Computed values

When a C atom (in C8H11O2Si; bonded to H and 2 C; one of 5 alike) of the adsorbed product of the step N-H* + SiPh(OMe)3 → N-SiPh(OMe)2* + MeOH on β-Si3N4(0001) with 6.0 NH2 and 6.0 NH per nm² (coverage 0.67 per nm²) is calculated with PBEsol ΔSCF on r2SCAN+rVV10 geometries (remark: not checked against measurements; the product may have lower forms), the core-level C 1s binding-energy shift (relative to C bonded to H and 2 C in gaseous SiPh(OMe)3, a mean over 2 such atoms) is -1.15 eV.
When a C atom (bonded to 2 H, C and Zn, and to Hf of the surface) of intact adsorbed ZnEt2 on bare monoclinic HfO2(001) (coverage 0.95 per nm²) is calculated with r2SCAN ΔSCF on r2SCAN+rVV10 geometries (remark: not checked against measurements; the surface is metastable, as it has a lower form), the C 1s core-level shift vs. C bonded to 2 H, C and Zn in gas-phase ZnEt2 is -0.11 eV, the initial-state contribution to the C 1s core-level shift relative to C bonded to 2 H, C and Zn in gas-phase ZnEt2 is 1.30 eV and the final-state (screening) part of the C 1s shift (relative to C bonded to 2 H, C and Zn in gaseous ZnEt2) is -1.41 eV.
We ran RPBE ΔSCF on r2SCAN+rVV10 geometries on a C atom (bonded to H and 2 C, and to 2 Mo of the surface) of intact adsorbed Mo(C6H6)2 on pristine Mo(110) (0.89 nm⁻² coverage) (remark: not checked against measurements; partly dissociated, with a bond stretched by over 18%) and found that its core-level C 1s binding-energy shift (relative to C bonded to H, 2 C and Mo in gaseous Mo(C6H6)2, after adding the adsorbate-free surface's work function) is -0.89 eV.
When a C atom (in CH3; bonded to 3 H, and to 3 Cu of the surface; one of 2 alike) of the adsorbed product of the step AlMe* → Al* + Me* (earlier: AlMe3 monomer dissociates at its bond to Me, then the fragment gives Me to the face) on bare Cu(111) (coverage 1.14 per nm²) is calculated with RPBE ΔSCF on r2SCAN+rVV10 geometries (remark: not checked against measurements; the product may have lower forms), the ΔBE(C 1s) vs. C bonded to 3 H and Al in AlMe3(g) (adsorbate-free surface work function added) is -1.11 eV.
We ran HSE06 ΔSCF on r2SCAN+rVV10 geometries on a C atom (bonded to 2 H, C and Ga; C-C 1.53 Å, C-Ga 1.98 Å; one of 2 alike) of intact adsorbed GaEt3 on hydroxylated monoclinic ZrO2(-111) surface (4.5 bridging OH/nm²) (0.75 nm⁻² coverage) (remark: not checked against measurements; a bond of the surface opens) and found that its C 1s BE shift from C bonded to 2 H, C and Ga in gaseous GaEt3 is -1.49 eV.
We ran PBEsol ΔSCF on r2SCAN+rVV10 geometries on a C atom (bonded to 3 H and C; one of 4 alike) of intact adsorbed Si(OEt)4 on bare NiSi(010), in the setting Pnma, whose b is the shortest axis (coverage 0.44 per nm²) (remark: not checked against measurements; the thin slab distorts; the surface is metastable, as it has a lower form) and found that its core-level C 1s binding-energy shift (relative to C bonded to 3 H and C in gaseous Si(OEt)4, after adding the adsorbate-free surface's work function) is -0.24 eV.
We ran r2SCAN ΔSCF on r2SCAN+rVV10 geometries on a C atom (bonded to 2 H, C and Ga; C-C 1.52 Å, C-Ga 2.07 Å) of intact adsorbed GaEt3 on bare Ge(100) in the p(2×2) buckled-dimer reconstruction (0.78 nm⁻² coverage) (remark: not checked against measurements; at best metastable, as a reacted form is lower) and found that its C 1s BE shift from C bonded to 2 H, C and Ga in gaseous GaEt3 is -1.31 eV, its C 1s core-level binding energy shift, initial-state term, relative to C bonded to 2 H, C and Ga in triethylgallium vapor is 1.05 eV and its final-state (screening) part of the C 1s shift (relative to C bonded to 2 H, C and Ga in gaseous GaEt3) is -2.36 eV.
We ran HSE06 ΔSCF on r2SCAN+rVV10 geometries on a C atom (in C3H7O2V; bonded to 3 H and C; one of 2 alike) of the adsorbed product of the step O-VO(OiPr)2* + H → O-VO(OiPr)* + iPrOH (earlier: VO(OiPr)3 binds at O-H and loses OiPr as iPrOH) on α-cristobalite SiO2(101) surface with 4.9 single silanol groups per nm² (0.61 nm⁻² coverage) (remark: not checked against measurements; the product may have lower forms) and found that its core-level C 1s binding-energy shift (relative to C bonded to 3 H and C in gaseous VO(OiPr)3) is -0.39 eV.
We ran r2SCAN ΔSCF on r2SCAN+rVV10 geometries on a C atom (bonded to 3 H and Si; one of 2 alike) of intact adsorbed SiMe2(NMe2)2 on clean hexagonal La2O3(0001) (0.83 nm⁻² coverage) (remark: not checked against measurements; a little less sure, as it converged slowly) and found that its C 1s core-level binding energy minus that of C bonded to 3 H and one Si in SiMe2(NMe2)2(g) is -1.41 eV and its core-hole screening component of the C 1s XPS chemical shift (relative to C with 3 H and one Si as bonded neighbors in SiMe2(NMe2)2 vapor) is -1.06 eV.
When a C atom (bonded to H and 2 C; one of 3 alike) of intact adsorbed In(acac)3 on hydroxylated (0001) surface of α-Al2O3 with a bridging OH density of 15.3 nm⁻² (0.73 nm⁻² coverage) is calculated with HSE06 ΔSCF on r2SCAN+rVV10 geometries (remark: not checked against measurements), the core-level C 1s binding-energy shift (relative to C bonded to H and 2 C in gaseous In(acac)3) is -0.77 eV.
When a C atom (bonded to H and 2 C, and to Al of the surface) of intact adsorbed phenol on clean (110)-oriented RuAl surface (1.00 nm⁻² coverage) is calculated with PBEsol ΔSCF on r2SCAN+rVV10 geometries (remark: not checked against measurements), the core-level C 1s binding-energy shift (relative to C bonded to H and 2 C in gaseous phenol, a mean over 2 such atoms, after adding the adsorbate-free surface's work function) is -1.13 eV.
When a C atom (in C5H7O2; bonded to 3 H and C; one of 2 alike) of the adsorbed product of the step Cu(acac)2 → Cu(acac)* + acac* on pristine Rh(111) (1.01 nm⁻² coverage) is calculated with RPBE ΔSCF on r2SCAN+rVV10 geometries (remark: not checked against measurements; the product may have lower forms), the XPS chemical shift of C 1s vs. C bonded to 4 H in CH4(g) (adsorbate-free surface work function added) is -1.78 eV.
We ran PBEsol ΔSCF on r2SCAN+rVV10 geometries on a C atom (bonded to H and 2 N; C-N 1.33 Å) of intact adsorbed 1,2,4-triazole on anatase TiO2(001) hydroxylated to 4.7 terminal OH groups/nm² (0.78 nm⁻² coverage) (remark: not checked against measurements; the real surface's full reconstruction is left out) and found that its core-level C 1s binding-energy shift (relative to C bonded to H and 2 N in gaseous triazole, 1.32 and 1.34 Å from its heavy neighbours) is -0.48 eV.
We ran RPBE ΔSCF on r2SCAN+rVV10 geometries on a C atom (in C6H18N3Ti; bonded to 3 H and N; C-N 1.46 Å; one of 5 alike) of the adsorbed product of the step Ti(NMe2)4 → Ti(NMe2)3* + NMe2* on pristine Ru(0001) (0.99 nm⁻² coverage) (remark: not checked against measurements; the product may have lower forms) and found that its core-level C 1s binding-energy shift (relative to C bonded to 3 H and N in gaseous Ti(NMe2)4, a mean over 8 such atoms, after adding the adsorbate-free surface's work function) is -0.52 eV.
We ran r2SCAN ΔSCF on r2SCAN+rVV10 geometries on a C atom (bonded to 3 C and Ru; one of 2 alike) of intact adsorbed Ru(EtCp)2 on clean (111)-oriented Cu2O surface (0.81 nm⁻² coverage) (remark: not checked against measurements; another termination may be more stable; the surface is metastable, as it has a lower form; less sure, as electrons probably drifted into a level that the hole pulls down) and found that its core-level C 1s binding-energy shift (relative to C bonded to 3 C and Ru in gaseous Ru(EtCp)2) is 0.27 eV and its final-state (screening) part of the C 1s shift (relative to C bonded to 3 C and Ru in gaseous Ru(EtCp)2) is -1.12 eV.
When a C atom (bonded to 2 H and 2 C; one of 2 alike) of intact adsorbed BuOH on clean (100)-oriented TiN surface (0.86 nm⁻² coverage) is calculated with RPBE ΔSCF on r2SCAN+rVV10 geometries (remark: not checked against measurements; the hole is probably overscreened in this small cell), the core-level C 1s binding-energy shift (relative to C bonded to 2 H and 2 C in gaseous BuOH, a mean over 2 such atoms, after adding the adsorbate-free surface's work function) is -1.38 eV.